DFT results

## hydroxylated α-cristobalite SiO2(101) (4.9 OH/nm², single silanols), etch step (*CH2)2(*O)SiF + HF(g) + NH3(g) → (*CH2)2SiF2 + *OH + NH3(g) (HF breaking the Si-O back bond, with NH3 as the proton's relay; CH2 in place of two of the site's O neighbours), simulation box with 1.63 nm² in-plane area
r²SCAN+rVV10 results
zero-point correction to the activation barrier (from the adsorbed state): 0.12 eV
zero-point correction to the transition-state energy (relative to the separated reactants): 0.27 eV
zero-point correction to the co-adsorption energy of both molecules before reaction: 0.15 eV
zero-point correction to the reaction energy (from the separated reactants to the separated products): 0.09 eV

## germanium (100)-(2×1) surface, dimer dangling bonds each saturated by one H, reaction Ge-H* + Ti(NMe2)4 → Ge-Ti(NMe2)3* + HNMe2 (ligand exchange on a hydrogen-ended surface), slab model with a 1.28 nm² lateral cell
r²SCAN+rVV10 results
zero-point correction to the activation barrier (from the adsorbed state): -0.03 eV
zero-point correction to the transition-state energy (relative to the separated reactants): -0.02 eV
zero-point correction to the adsorption energy before reaction: 0.02 eV
zero-point correction to the reaction energy (from the separated reactants to the separated products): 0.12 eV

## chlorinated α-Al2O3(0001) carrying 5.1 terminal Cl and 5.1 μ-OH groups per nm², reaction O-H* + HfCl4 → O-HfCl3* + HCl (first ligand exchange), simulation box cross-sectional area: 1.37 nm2
r²SCAN+rVV10 results
zero-point correction to the activation barrier (from the adsorbed state): -0.12 eV
zero-point correction to the transition-state energy (relative to the separated reactants): -0.10 eV
zero-point correction to the adsorption energy before reaction: 0.02 eV
zero-point correction to the reaction energy (from the separated reactants to the separated products): -0.14 eV

## Si(100)-(2×1), with one H on each dimer atom, reaction Si-H* + GaEt3 → Si-Et* + GaHEt2 (ligand's swap with surface hydrogen), 1.18 nm² cell
r²SCAN+rVV10 results
zero-point correction to the activation barrier (from the adsorbed state): 0.02 eV
zero-point correction to the transition-state energy (relative to the separated reactants): 0.03 eV
zero-point correction to the adsorption energy before reaction: 0.01 eV
zero-point correction to the reaction energy (from the separated reactants to the separated products): 0.00 eV